Computed values

V₃Co₇ (C2/m) was studied in MACE-MPA-0 (machine-learned potential) (remark: without LO-TO splitting), where its top zone-centre optical mode equals 262 cm^-1.
Within PBEsol, SrCaNF (R3m) (remark: without LO-TO splitting) is found to have a top zone-centre optical mode of 452 cm^-1.